Computed values

formula & symmetry & system & theory & remark & theoretical electronic band gap [eV] & experimental value \\
\hline
LaFI2 & - & sheet, two layers, turned 180°, I over La & HSE06+D3 & - & 3.81 & - \\
SnNi$_2$Co$_2$U & Imm2, orthorhombic & 1:1 superlattice & PBEsol+SOC & - & 0.00 & - \\
Mg2C & Fm-3m & - & B3LYP & - & 2.10 & - \\
orthorhombic PdSi & - & - & HSE06 & - & 0.00 & band gap = 0 eV (B31, a metal, no gap) \\
FeN$_2$ & Pnnm, orthorhombic & - & PBEsol+DMFT & - & 0.00 & - \\
CoCr$_2$ & Fd$\bar{3}$m, cubic & - & HSE06 & - & 0.00 & - \\
B33 PtZr & - & - & HSE06 & - & 0.00 & band gap = 0 eV (a metal, no gap) \\
TiGeO$_4$ & P2$_1$, monoclinic & 4:4 superlattice & SG4 & - & 3.82 & - \\
GaInPt$_2$Si$_2$ & P2$_1$/m, monoclinic & 2:2 superlattice & r2SCAN & - & 0.00 & - \\
SnPb$_2$MgSe$_2$S$_2$ & P2$_1$/m, monoclinic & 2:2 superlattice & PBEsol & - & 0.27 & - \\
TaNaO$_3$ & R3c, rhombohedral & - & CAM-B3LYP & - & 7.38 & TaNaO3 (phase not stated): band gap = 4.0 eV (powder, NiO-loaded photocatalyst) \\
Hg$_2$OTe & I$\bar{4}$2d, tetragonal & - & optB86b-vdW & - & 0.00 & - \\
L12 MnNi$_3$ & - & - & r2SCAN & - & 0.00 & band gap = 0 eV (ordered fcc, metallic, no gap) \\
GaCo$_2$Ge & Fm$\bar{3}$m, cubic & - & PBEsol+SOC & - & 0.00 & - \\
Al$_2$Zr$_6$BC & Fm$\bar{3}$m, cubic & 1:1 superlattice & OFR2 & - & 0.00 & - \\
rock-salt CaO & - & - & evGW0@PBEsol & - & 6.38 & band gap = 6.9 eV (direct, optical) \\
Bi$_2$Sc$_3$Te & P$\bar{3}$m1, trigonal & - & HSE12 & - & 0.00 & - \\
BiSc$_3$SbTe & P2/m, monoclinic & 1:1 superlattice & LDA & - & 0.00 & - \\
LuNiAl2 & Cmcm & - & vdW-DF-C09 & - & 0.00 & - \\
ZnPt$_2$Ca$_2$ & Immm, orthorhombic & - & TM & - & 0.00 & - \\
TiSnO4 & P2/c & 1 + 1 superlattice & HSE06 & - & 4.33 & - \\
cubic Laves phase Cr$_2$Nb & - & - & HSE06 & - & 0.00 & - \\
BeMgCa$_2$Sb$_2$H$_2$ & P3m1, trigonal & 2:2 superlattice & HSE06 & - & 1.29 & - \\
Ni$_2$TiSc$_3$ & P4/mmm, tetragonal & - & HSE06 & - & 0.00 & - \\
Au$_2$Cs$_2$TeSe & Amm2, orthorhombic & 1:1 superlattice & DD-RSH-CAM & - & 3.19 & - \\
YLiMg$_2$ & P4/mmm, tetragonal & 4:4 superlattice & HSE06 & - & 0.00 & - \\
PtPdSi & P4/nmm, tetragonal & 1:1 superlattice & WC & - & 0.00 & - \\
Hg$_2$ZnTeSe$_2$ & Cmc2$_1$, orthorhombic & - & GW (G0W0 from r2SCAN) & - & 0.41 & - \\
Ni$_2$Fe$_2$V & C2/m, monoclinic & - & PBEsol+DMFT & not the ground state & 0.00 & - \\
CrV$_5$ & Cmmm, orthorhombic & - & r2SCAN & - & 0.00 & - \\
Re2AlGaSi2 & P4mm & 1 + 1 superlattice & r2SCAN & - & 0.47 & - \\
MnNdGe & P4/nmm, tetragonal & - & r2SCAN+SOC & not the ground state & 0.00 & - \\